ilmenite-type ZnTiO₃, +2.4% biaxial strain parallel to (0001) by HISS -> calculated minimum direct energy gap 5.484 eV [experiment: unstrained ZnTiO3 (R-3): band gap 3.1 eV]
CsRbLi₂Zn₂O₄ in C222 by DFT-PBEsol -> calculated minimum direct energy gap 2.413 eV